DFT results

ZrTe2S6 (C2/m) was studied in r2SCAN+rVV10 shifted to the HSE06 gap, where its n(589 nm) at 6° from the a axis equals 3.54, its real part of the refractive index for E ∥ b at 589 nm equals 5.61 and its index of refraction at 589 nm almost perpendicular to the ab-plane equals 5.90.
Within r2SCAN shifted to the HSE06 gap, CaCu2GeS4 (I-42m) is found to have an ordinary index no at 589 nm (E ⊥ c) of 2.69 and a refractive index nc at 589 nm of 2.64.
Within r2SCAN+U shifted to the HSE06 gap, CaFe2(PO4)2(OH) (Pbam) is found to have an a-axis refractive index at 589 nm of 1.96, a real part of the refractive index for E ∥ b at 589 nm of 1.87 and a refractive index nc at 589 nm of 1.87.
Within r2SCAN shifted to the HSE06 gap + SOC, Cs2U3HfO12 (R-3m) is found to have an ordinary index no at 589 nm (E ⊥ c) of 2.02 and a refractive index nc at 589 nm of 2.01.
RbCmCl4 (P-1) was studied in r2SCAN+rVV10 shifted to the HSE06 gap, where its refractive index at 589 nm in a direction 29° from the b axis equals 1.73, its n(589 nm) at 39° from the a axis equals 1.75 and its index of refraction at 589 nm for light polarized 14° from the c-axis equals 1.77.
Within r2SCAN shifted to the HSE06 gap, KNaEuNbO5 (P4/nmm) is found to have an ordinary index no at 589 nm (E ⊥ c) of 1.87 and a refractive index nc at 589 nm of 1.83.
EuY2Se4 (Pnma) was studied in r2SCAN+rVV10 shifted to the HSE06 gap, where its a-axis refractive index at 589 nm equals 2.69, its real part of the refractive index for E ∥ b at 589 nm equals 2.49 and its refractive index nc at 589 nm equals 2.61.
BaTaAsO6 (P312) was studied in r2SCAN shifted to the HSE06 gap, where its ordinary index no at 589 nm (E ⊥ c) equals 1.94 and its refractive index nc at 589 nm equals 1.85.
AgCu5Cl12 (P-1) was studied in r2SCAN+rVV10 shifted to the HSE06 gap, where its n(589 nm) at 18° from the a axis equals 2.08, its refractive index at 589 nm in a direction 37° from the b axis equals 2.19 and its index of refraction at 589 nm for light polarized 42° from the c-axis equals 2.79.
In2PaI4Cl2 (C2/m) was studied in r2SCAN+rVV10 shifted to the HSE06 gap, where its index of refraction at 589 nm for light polarized 22° from the c-axis equals 2.08, its real part of the refractive index for E ∥ b at 589 nm equals 2.16 and its n(589 nm) at 14° from the a axis equals 2.16.
MgZn2WN4 (I-42m) was studied in r2SCAN shifted to the HSE06 gap, where its ordinary index no at 589 nm (E ⊥ c) equals 2.45 and its refractive index nc at 589 nm equals 2.56.
Within r2SCAN shifted to the HSE06 gap, Cd2UWO8 (Cmmm) is found to have an a-axis refractive index at 589 nm of 2.34, a real part of the refractive index for E ∥ b at 589 nm of 2.02 and a refractive index nc at 589 nm of 2.38.
Rb2TaCl4F2 (C2/m) was studied in r2SCAN+rVV10 shifted to the HSE06 gap, where its n(589 nm) at 6° from the a axis equals 1.64, its real part of the refractive index for E ∥ b at 589 nm equals 1.76 and its index of refraction at 589 nm almost perpendicular to the ab-plane equals 1.76.
Within r2SCAN shifted to the HSE06 gap, AgScS2 (P-3m1) is found to have an ordinary index no at 589 nm (E ⊥ c) of 3.15 and a refractive index nc at 589 nm of 3.32.
K2InBiO (P2_1/m) was studied in r2SCAN shifted to the HSE06 gap + SOC, where its real part of the refractive index for E ∥ b at 589 nm equals 2.29, its index of refraction at 589 nm for light polarized 11° from the c-axis equals 2.61 and its n(589 nm) at 34° from the a axis equals 3.12.
LiIrTl2H6 (P-3m1) was studied in r2SCAN shifted to the HSE06 gap, where its ordinary index no at 589 nm (E ⊥ c) equals 2.54 and its refractive index nc at 589 nm equals 2.40.